First-principles data

Q: What does PBE0-D3(BJ)//ωB97X-D3(BJ) give for the gas-phase dissociative electron attachment e⁻ + WCp(CO) → W(CO) + Cp⁻ (remark: not checked against measurements; a ground state's spin is unsure)?
A: The 0 K thermochemical threshold energy is 2.80 eV.